Computed values

At the PBEsol level, the (100) surface of CaZn3Ga in I4mm (4.2 Å film) shows a density of states N(E) averaged over approximately E_F ± 0.2 eV of 0.683 states/eV per atom. At the r2SCAN+D3(BJ)-ATM level, the (001) surface of NbGa in I41/amd (14.8 Å film) shows a density of states N(E) averaged over approximately E_F ± 0.2 eV of 0.615 states/eV per atom. According to r2SCAN+rVV10, the (10-10) surface of Ti6Pb2O in P-3m1 (20.6 Å film) has a density of states N(E) averaged over approximately E_F ± 0.2 eV of 0.950 states/eV per atom. According to r2SCAN+rVV10, trigonal In6Ni3Pd in P3m1, No. 156 has a density of states N(E) averaged over approximately E_F ± 0.2 eV of 0.316 states/eV per atom. According to PBEsol, the (100) surface of UFe2Si2 in I4/mmm (3.9 Å film) (remark: doubtful) has a density of states N(E) averaged over approximately E_F ± 0.2 eV of 0.711 states/eV per atom. At the r2SCAN+D3(BJ)+SOC level, the (11-20) facet of rhombohedral potassium hexafluoroplatinate(V) (KPtF6) in R-3m, No. 166 (7.6 Å film) (remark: doubtful: the average over energy may be far from the value at the Fermi level itself, and can even change the other way) shows a density of states N(E) averaged over approximately E_F ± 0.2 eV of 0.703 states/eV per atom. According to r2SCAN, the (11-20) facet of rhombohedral CoRh3Ru3 in R3m, No. 160 (5.3 Å film) has a density of states N(E) averaged over approximately E_F ± 0.2 eV of 1.168 states/eV per atom, a spin polarization P close to the Fermi level of -18.25 % and a largest on-site spin moment of 2.241 μB. At the TM level, the (100) facet of monoclinic Al5Ni4Ru in C2/m, No. 12 (11.8 Å film) shows a density of states N(E) averaged over approximately E_F ± 0.2 eV of 0.438 states/eV per atom.